DFT results

cyclo[C(CH)CCHCHCH] adsorbed on Si-terminated PtSi(011) (axes b < a < c) precovered with 15.8 Si per nm², simulation cell of 1.58 nm² in the surface plane / rev-vdW-DF2 (remark: this method missed its lab check on clean surfaces; the surface itself rearranges; the search may have missed a lower arrangement of the layer) / ΔE_form (ref. CH₄(g) and H₂(g)): 6.83 eV / E_ads − E_ads(clean surface), positive if weaker: 0.17 eV
CuH adsorbed on Al/Cu-terminated η2-CuAl(001) (axes b < c < a) / optB88-vdW//rev-vdW-DF2 (remark: the same calculation in rev-vdW-DF2 missed its lab check) / formation energy using bulk copper and the gas-phase H₂ molecule as references: -0.22 eV
HCO* on PF₃-precovered Ru(0001), 2.9 PF₃ nm⁻², simulation cell of 1.02 nm² in the surface plane / optB88-vdW//rev-vdW-DF2 (remark: the same calculation in rev-vdW-DF2 missed its lab check on clean surfaces) / energy of formation from CH₄(g), H₂O(g) and H₂(g): 1.11 eV
polar-face SiO₂/4H-SiC structure with one Si atom near the interface replaced by Al, 1.4 Å into the 4H-SiC from interface 2, the C face, (000-1), of 4H-SiC against SiO2, at a site bonded to 4 C, Fermi level at the VBM of 4H-SiC, against fcc Al and Si / HISS (remark: one site in one model; a hybrid's energy for a metal is a doubtful reference; not checked against measurements) / formation energy (q = 0): 1.84 eV / formation energy (q = -1): 2.94 eV
interstitial H atom in amorphous InGaSnZnO of composition In:Ga:Sn:Zn = 2:1:1:2, mean over sites, Fermi level at the conduction band minimum, against ½H₂ / HISS (remark: a learned potential made the glass; not checked against measurements) / defect formation energy, q = +1: -0.56 eV / energy of formation at charge -1, taking only the hydride form for charge -1: 0.81 eV
CH3CH2O adsorbed on Ir(111) precovered with 2.5 Me-amd per nm², 1.61 nm² cell, Me-amd: N,N'-dimethylacetamidinate / RPBE//rev-vdW-DF2 (remark: the same calculation in rev-vdW-DF2 missed its lab check on clean surfaces) / energy of formation from CH₄(g), H₂O(g) and H₂(g): 2.82 eV
vacant Si site near the boundary between Si₂N₂O and a Si(001) substrate, Si side of interface 2, depth 3.5 Å, site with 4 Si neighbors, E_F = E_VBM of Si, Si reference / HSE (remark: one site in one model; a nearby site is lower; a lower state of another sort isn't counted; includes a wider rearrangement of the stack; not converged with the cell's size; not checked against measurements) / formation energy (q = 0): 2.54 eV
H adatom on Al/Ir-terminated IrAl(110) pre-dosed with Al(CH₃) at 5.9 nm⁻², simulation cell of 1.02 nm² in the surface plane / optB88-vdW//rev-vdW-DF2 (remark: the same calculation in rev-vdW-DF2 missed its lab check on clean surfaces) / formation energy referenced to gas-phase H₂: -0.12 eV / E_ads − E_ads(clean surface), positive if weaker: 0.46 eV
SiF adsorbed on the Si-terminated NbSi₂(101̄2) surface precovered with 13.7 Si atoms/nm², simulation cell of 1.53 nm² in the surface plane / optB88-vdW//rev-vdW-DF2 (remark: the same calculation in rev-vdW-DF2 missed its lab check on clean surfaces; the surface itself rearranges; the layer has a lower arrangement that the search missed) / energy of formation from HF(g), SiH₄(g) and H₂(g): -1.29 eV / E_ads − E_ads(clean surface), positive if weaker: 0.48 eV
CH2CC adsorbed on Al-terminated D023-ZrAl3(110) / r2SCAN+rVV10//rev-vdW-DF2 (remark: the same calculation in rev-vdW-DF2 missed its lab check) / ΔE_form (ref. CH₄(g) and H₂(g)): 4.42 eV
SiH3SiH2SiH2 adsorbed on Ni/Si-terminated NiSi(111) precovered with 0.6 iPr-dad per nm², 1.54 nm² cell, iPr-dad: 1,4-diisopropyl-1,4-diazabutadiene / RPBE//rev-vdW-DF2 (remark: the same calculation in rev-vdW-DF2 missed its lab check on clean surfaces) / ΔE_form (ref. SiH₄(g) and H₂(g)): 0.03 eV
O interstitial at SiO₂/polar GaN interfaces, 3.0 Å into the GaN from interface 1, the Ga face, (0001), of GaN against SiO2, bonded to 4 Ga at charge +2, bonded to 3 Ga + 1 N at charge 0, Fermi level at the VBM of GaN, against O2 molecules / HISS (remark: one site in one model; includes a wider rearrangement of the stack; the defect moves or rebonds away from this site; not checked against measurements) / formation energy (q = +2): -3.19 eV / formation energy (q = +1): -1.44 eV
Cu(dmap) adsorbed on Al-terminated θ-CuAl2(001) precovered with 10.9 O per nm², 1.83 nm² cell, dmap: 1-dimethylamino-2-propoxide / r2SCAN+rVV10//rev-vdW-DF2 (remark: the same calculation in rev-vdW-DF2 missed its lab check on clean surfaces; the surface itself rearranges; the layer rearranges into a lower form than its reference) / formation energy with Cu(s), CH₄(g), H₂O(g), NH₃(g) and H₂(g) as reference species: 3.10 eV
HCO* on CO-precovered Mo(321), 9.0 CO nm⁻², simulation cell of 1.11 nm² in the surface plane / optB88-vdW//rev-vdW-DF2 (remark: the same calculation in rev-vdW-DF2 missed its lab check on clean surfaces; the layer rearranges into a higher form than its reference, and a lower one may exist; the layer has a lower arrangement that the search missed; the search may have missed a lower arrangement of the layer) / energy of formation from CH₄(g), H₂O(g) and H₂(g): 0.64 eV / E_ads − E_ads(clean surface), positive if weaker: 0.48 eV
PtO(CH₂CHCH₂)/Pt(111) / rev-vdW-DF2 (remark: this method missed its lab check) / formation energy relative to Pt(s), CH₄(g), H₂O(g) and H₂(g): 4.04 eV
CH2CN adsorbed on Al/Ru-terminated RuAl(110) / rev-vdW-DF2 (remark: this method missed its lab check) / energy of formation from CH₄(g), NH₃(g) and H₂(g): 2.31 eV
Al(CH3CH(CH2)CH3)F adsorbed on Al-terminated Ni2Al3(10-11) / rev-vdW-DF2 (remark: this method missed its lab check) / formation energy relative to Al(s), CH₄(g), HF(g) and H₂(g): -0.09 eV
Al(EtCp)Cl adsorbed on Al-terminated NiAl(100) / optB88-vdW//rev-vdW-DF2 (remark: the same calculation in rev-vdW-DF2 missed its lab check; an adsorbate's ring lies on the surface, and has nearly left its metal; some starts fell apart, so it may be short-lived) / formation energy relative to Al(s), CH₄(g), HCl(g) and H₂(g): 3.02 eV
vacant O site near the interface of the Hf₀.₅Zr₀.₅O₂/SiO₂ stack on the (001) face of Si, 1.0 Å into the amorphous SiO2 from interface 4, the lower (001) face of Si against SiO2, at a site bonded to 2 Si, Fermi level at the VBM of Si, against O2 molecules / HSE (remark: one site in one model; not converged with the cell's size; not checked against measurements) / formation energy (q = +2): 5.28 eV
CH₂C(CH)NCCHN on the mixed cobalt/silicon-terminated CoSi₂ (110) surface / r2SCAN+rVV10//rev-vdW-DF2 (remark: the same calculation in rev-vdW-DF2 missed its lab check) / energy of formation from CH₄(g), NH₃(g) and H₂(g): 6.90 eV
V_O near the a-Al₂O₃/1L-MoS₂ interface, 3.8 Å inside amorphous Al₂O₃ from interface 2, site coordinated by 3 Al, Fermi level at the valence band maximum of single-layer MoS₂, relative to O₂ molecules / HISS (remark: one site in one model; not checked against measurements) / formation energy (q = 0): 6.94 eV
SiH₃ on nickel-terminated δ-Ni₂Si(100) (axes b < a < c) with a pre-existing PF₃ coverage of 2.9 per nm², simulation cell of 1.05 nm² in the surface plane / rev-vdW-DF2 (remark: this method missed its lab check on clean surfaces; the layer rearranges into a higher form than its reference, and a lower one may exist) / ΔE_form (ref. SiH₄(g) and H₂(g)): -1.59 eV / E_ads − E_ads(clean surface), positive if weaker: 0.28 eV
CH₃CH(CH₂)O on the mixed silicon/titanium-terminated Ti₅Si₃ (0001) surface / r2SCAN+rVV10//rev-vdW-DF2 (remark: the same calculation in rev-vdW-DF2 missed its lab check; run without spin, with rev-vdW-DF2's change with spin added; the program warned about an electronic state; some starts fell apart, so it may be short-lived) / energy of formation from CH₄(g), H₂O(g) and H₂(g): 0.18 eV
O vacancy occupied by a single H atom in amorphous In₂O₃, 150-atom cells, average over sites, Fermi energy at the conduction band bottom, with respect to ½O₂ and ½H₂ / DD-PBE0 (remark: a learned potential made the glass; not checked against measurements) / defect formation energy, q = +1: 2.53 eV
an N vacancy near the interface of Al2SiO5 on GaN(0001), 1.5 Å into the GaN from interface 1, the Ga face, (0001), of GaN against Al2SiO5, at a site bonded to 4 Ga, Fermi level at the VBM of GaN, against N2 molecules / HISS (remark: one site in one model; the defect moves or rebonds away from this site; not checked against measurements) / formation energy (q = +1): 0.53 eV
H on NiSi₂(111), Si-terminated and precovered with 5.2 H adatoms/nm², simulation cell of 1.15 nm² in the surface plane / rev-vdW-DF2 (remark: this method missed its lab check on clean surfaces) / formation energy referenced to gas-phase H₂: -0.23 eV / E_ads − E_ads(clean surface), positive if weaker: 0.05 eV
acac adsorbed on Rh(100), acac: acetylacetonate / rev-vdW-DF2 (remark: this method missed its lab check) / energy of formation from CH₄(g), H₂O(g) and H₂(g): 3.72 eV
CH₂N adsorbed on the (010) surface of ScSi with mixed Sc/Si termination (lattice parameters c < a < b) / RPBE//rev-vdW-DF2 (remark: the same calculation in rev-vdW-DF2 missed its lab check) / energy of formation from CH₄(g), NH₃(g) and H₂(g): 1.45 eV
SiI₂CH₃/HfSi(210) adsorption system (Si-terminated surface, crystal axes chosen so that b < c < a) / optB88-vdW//rev-vdW-DF2 (remark: the same calculation in rev-vdW-DF2 missed its lab check) / formation energy relative to CH₄(g), SiH₄(g), HI(g) and H₂(g): -3.52 eV
Si on Hf's site near the interface of HfO2 on Si(001), 2.4 Å into the amorphous HfO2 from interface 2, the lower (001) face of Si against HfO2, at a site bonded to 7 O, Fermi level at the VBM of Si, against Si and hcp Hf / HISS (remark: one site in one model; a hybrid's energy for a metal is a doubtful reference; not checked against measurements) / formation energy (q = 0): 3.29 eV
adsorbed SiH₃SiH₂SiH₂ on the Si-terminated tetragonal-phase MoSi₂(112) slab with a preadsorbed N(CH₃)₂ coverage of 4.0 nm⁻², simulation cell of 1.24 nm² in the surface plane / rev-vdW-DF2 (remark: this method missed its lab check on clean surfaces) / ΔE_form (ref. SiH₄(g) and H₂(g)): -0.38 eV / E_ads − E_ads(clean surface), positive if weaker: 0.64 eV
one H₂O impurity, intact or dissociated to a hydroxyl pair, in a-In-Ga-O (In:Ga = 1:5), at a site beside a void where it rests at charge 0 as two hydroxyls, with O bonded to Ga at 1.94 Å, In at 2.18 Å, In at 2.62 Å, and O bonded to Ga at 2.06 Å, In at 2.15 Å, Fermi level at the conduction band minimum, against water vapour / HSE06 (relaxed in HSE06) (remark: a learned potential made the glass; not checked against measurements, and a related check on crystals missed; without dispersion; one site in one model; includes a lasting rearrangement of the glass) / defect formation energy, q = 0: -0.50 eV